formula & case & functional & remark & result \\
\hline
YAG (yttrium aluminum garnet) & As-on-Y substitution & DFT (r2SCAN) & - & d_min(As–O), q = +2 1.88 angstrom; As dopant offset from the lattice site at q = +2 0.62 angstrom; d_min(As–O), q = +1 1.89 angstrom; As dopant offset from the lattice site at q = +1 0.57 angstrom; d_min(As–O), q = 0 2.01 angstrom; As dopant offset from the lattice site at q = 0 0.45 angstrom \\
cubic strontium titanium oxide & As-on-Ti substitution & DFT (r2SCAN) & this charge state isn't settled & d_min(As–O), q = -1 1.92 angstrom; As dopant offset from the lattice site at q = -1 0.10 angstrom \\